First-principles data

Crystal  Symmetry  System  Method  Calculated smallest valence-to-conduction band gap at the same k-point [eV]
hexagonal NaCsSe  P-6m2  on the lattice of CsNaS  AM05  1.955
tetragonal AlBAs2  P-4m2  -  GW (G0W0 from PBE)  1.310